crystal	system	functional	remark	highest zone-center phonon [cm-1]
zinc-blende manganese mononitride	-1% (110) biaxial strain	r²SCAN	without LO-TO splitting	583